Formula, Space group, Case, Method, Remark, Result, expt.
(10-10)-oriented diiron silicide surface, "P-62m, hexagonal", 16.7 Å film, HSE06, -, calculated VBM–CBM gap 0.0 eV, -
NbW2Ge2Si4, "Fmm2, orthorhombic", "Hf-on-Nb substitution, 1 in 4", PBEsol, -, average DOS within approximately ±0.4 eV of the Fermi level 0.232 states/eV per atom, -
Hg2Zn5Se7, "Imm2, orthorhombic", "Cu-on-Hg substitution, 1 in 4", HSE06, doubtful: it includes the strain energy of another functional's geometry, substitutional energy 0.8 eV, -
YScIr, "Pnma, orthorhombic", -, HSEsol, -, calculated VBM–CBM gap 0.0 eV, -
(11-20)-oriented NiAgCu5 surface, "R3m, rhombohedral", 6.5 Å film, r2SCAN+rVV10, doubtful: it includes the strain energy of another functional's geometry, surface energy 1.8 J/m2, -
caesium hexafluoroplatinate(IV), "P-3m1, trigonal", -, TM, doubtful: it includes the strain energy of another functional's geometry, ΔEf -2.3 eV/atom, -
ordered Pd2ZnSn0.5Ge0.5, "P4/mmm, tetragonal", "neutral missing Zn atom (8-fold site), 32-atom cell, from the pure elements", PBEsol, -, formation enthalpy 0.9 eV, -
Sc4GeCBi, "P21/m, monoclinic", -, HSE06, -, average DOS within approximately ±0.4 eV of the Fermi level 0.509 states/eV per atom, -
(001)-oriented WRu2 surface, "I41/amd, tetragonal", 11.7 Å film, PBEsol, -, average DOS within approximately ±0.2 eV of the Fermi level 0.892 states/eV per atom, -
(11-20)-oriented ordered Cd0.2Zn0.8S0.4Te0.6 surface, "R3m, rhombohedral", 8.3 Å film, LDA, -, valence band maximum below the vacuum level 5.7 eV, -
TbIr2Si2, "P4/nmm, tetragonal", -, PBEsol, -, average DOS within approximately ±0.2 eV of the Fermi level 1.731 states/eV per atom; spin polarization P close to the Fermi level -71.23 %; maximum local spin moment 5.932 μB, "TbIr2Si2 (I, I4/mmm): ordered moment 8.1 μB (for Tb)"
ordered RuGe0.125Si0.875, "P4/mmm, tetragonal", "neutral missing Si atom (site 5 of 5), 32-atom cell", r2SCAN, -, mean radial displacement of the defect's first coordination shell (positive outward) 0.027 Å; maximum atomic displacement in the host lattice 0.101 Å, -